Simulation summary

r²SCAN gives Ag3CuS2 (silver copper sulfide) [R-3m, rhombohedral] an elastic constant C44 of -1.54 GPa.